DFT results

compound & symmetry & method & isotropic shear modulus μ (Hill approximation) [GPa] & modulus of elasticity (Hill average) [GPa] & polycrystalline Poisson's ratio ν (Hill average) & longitudinal sound velocity v$_{l}$ (polycrystalline) [km s⁻¹] & transverse wave speed c$_{T}$ in a polycrystalline solid [km s⁻¹] & Debye temperature (elastic) [K] \\
\hline
NbPtNi & Imm2, No. 44 & MACE-MPA-0 (machine-learned potential) & 81.49 & 217.4 & 0.334 & 5.017 & 2.504 & 340.9 \\